Calculated properties

HSE06 hybrid DFT predicts that a substitutional Zr impurity at the Hf site in Hf$_{2}$V$_{2}$C$_{3}$ (space group No. 12) (substitution level 1/10) has a density of states N(E) averaged over approximately E$_{F}$ ± 0.4 eV of 0.288 states/eV per atom.

HSE06 hybrid DFT predicts that a neutral Cr vacancy (14-fold site) in Ta$_{13}$Cr$_{3}$ (space group No. 38) (32-atom supercell) has a density of states N(E) averaged over approximately E$_{F}$ ± 0.4 eV of 0.892 states/eV per atom.

DFT (PBEsol) gives Ca6Pt5Au (space group Immm) a density of states N(E) averaged over approximately E$_{F}$ ± 0.4 eV of 0.246 states/eV per atom, a Hill shear modulus of 31.96 GPa, a Hill-averaged Young's modulus of 84.27 GPa, a ν$_{H}$ of 0.319, a longitudinal acoustic velocity (polycrystalline average) of 3.557 km s⁻¹ and an isotropic aggregate V$_{S}$ of 1.836 km s⁻¹.

DFT-LDA gives a substitutional Pb impurity at the In site (site 2 of 2) in In$_{3}$AlAs$_{4}$ (space group No. 166) (substitution level 1/12) a density of states N(E) averaged over approximately E$_{F}$ ± 0.4 eV of 0.489 states/eV per atom.

r²SCAN+SOC gives CaIr$_{2}$Zn$_{4}$ (space group No. 139) a density of states N(E) averaged over approximately E$_{F}$ ± 0.4 eV of 0.494 states/eV per atom.

HSE06 hybrid DFT predicts that neutral Pd on the Cu site in RbPdCuF$_{5}$ (space group No. 74) (32-atom supercell) has a density of states N(E) averaged over approximately E$_{F}$ ± 0.4 eV of 0.000 states/eV per atom, a M$_{tot}$ per cell of 1 Bohr magnetons and a largest on-site spin moment of 1.520 Bohr magnetons.

HSE06 hybrid DFT gives Sr4MgZn3 (space group Pmm2) a density of states N(E) averaged over approximately E$_{F}$ ± 0.4 eV of 0.763 states/eV per atom.

r2SCAN meta-GGA gives neutral Mg on the Sc site in MgScZr$_{2}$ (space group No. 25) (32-atom supercell) a density of states N(E) averaged over approximately E$_{F}$ ± 0.4 eV of 1.020 states/eV per atom.

DFT (PBEsol) predicts that YSc$_{3}$Sb$_{4}$ (space group No. 65) has a density of states N(E) averaged over approximately E$_{F}$ ± 0.4 eV of 0.196 states/eV per atom.

MS-PBEl predicts that Ir$_{3}$Rh$_{3}$Pt$_{2}$Al$_{8}$ (space group No. 42) has a density of states N(E) averaged over approximately E$_{F}$ ± 0.4 eV of 0.263 states/eV per atom.

rVV10 predicts that a substitutional P impurity at the Te site (site 3 of 3) in HfPt$_{2}$Se$_{3}$Te$_{3}$ (space group No. 8) (substitution level 1/12) (remark: doubtful: it relaxed to a cell whose proportions differ from the given one's by over 8%) has a density of states N(E) averaged over approximately E$_{F}$ ± 0.4 eV of 0.270 states/eV per atom.

BEEF-vdW gives NiAgCu$_{12}$Ge$_{2}$ (space group No. 44) a density of states N(E) averaged over approximately E$_{F}$ ± 0.4 eV of 0.329 states/eV per atom.

DFT (PBEsol) gives a substitutional N impurity at the C site (site 1 of 3) in Ta$_{4}$Nb$_{2}$C$_{3}$ (space group No. 156) (substitution level 1/12) a density of states N(E) averaged over approximately E$_{F}$ ± 0.4 eV of 0.342 states/eV per atom.

r2SCAN meta-GGA gives Ta$_{2}$Ag (space group No. 2) a density of states N(E) averaged over approximately E$_{F}$ ± 0.4 eV of 0.769 states/eV per atom.

BEEF-vdW gives a substitutional W impurity at the In site in Pd$_{3}$In (space group No. 221) (substitution level 1/8) a density of states N(E) averaged over approximately E$_{F}$ ± 0.4 eV of 0.574 states/eV per atom.

HSE12s gives a substitutional Hg impurity at the Al site in Heusler TiCu$_{2}$Al (substitution level 1/8) a density of states N(E) averaged over approximately E$_{F}$ ± 0.4 eV of 0.291 states/eV per atom.

HSE06 hybrid DFT gives neutral Si on the Au site (site 1 of 3) in Sr$_{2}$Au$_{4}$ZnSi$_{3}$ (space group No. 115) (30-atom supercell) a density of states N(E) averaged over approximately E$_{F}$ ± 0.4 eV of 0.327 states/eV per atom.

HSEsol gives a substitutional Pd impurity at the Ni site in Ti$_{2}$NiAu (space group No. 99) (substitution level 1/8) a density of states N(E) averaged over approximately E$_{F}$ ± 0.4 eV of 0.494 states/eV per atom.

DFT (PBEsol) gives MnFeCo$_{6}$Ni$_{6}$ (space group No. 174) a density of states N(E) averaged over approximately E$_{F}$ ± 0.4 eV of 1.016 states/eV per atom, a spin polarization around the Fermi energy of -18.16 %, a largest on-site spin moment of 2.778 Bohr magnetons and an enthalpy of mixing ΔH$_{mix}$ from the P63/m end members FeCo$_{3}$Ni$_{3}$ and MnCo$_{3}$Ni$_{3}$ of -2.524 meV per atom.

DFT-LDA gives AgAl (space group No. 166) a density of states N(E) averaged over approximately E$_{F}$ ± 0.4 eV of 0.278 states/eV per atom.

vdW-DF-cx predicts that Pt substituting for Ir (site 1 of 2) in Zr2MnIr2CuAl2 (space group P-4m2) (1 in 8) has a density of states N(E) averaged over approximately E$_{F}$ ± 0.4 eV of 0.489 states/eV per atom.

MS-PBEl predicts that CaRuC (space group No. 129) has a density of states N(E) averaged over approximately E$_{F}$ ± 0.4 eV of 0.467 states/eV per atom.

vdW-DF2 gives a neutral Al vacancy (site 3 of 4) in Ga$_{2}$Al$_{4}$N$_{5}$P (space group No. 156) (36-atom supercell) a density of states N(E) averaged over approximately E$_{F}$ ± 0.4 eV of 0.168 states/eV per atom.

DFT (PBEsol) predicts that neutral Y on the Ca site (next to 10 Ca and 2 Y) in Ca$_{8}$Y (space group No. 139) (27-atom supercell) has a density of states N(E) averaged over approximately E$_{F}$ ± 0.4 eV of 1.474 states/eV per atom.